First-principles data

- S [P3221]: PET-OMat-S+D3(BJ) (machine-learned potential) (remark: doubtful: it relaxed to a cell whose proportions differ from the given one's by over 8%) lowest zone-centre optic mode frequency (negative when imaginary) 34.06 1/cm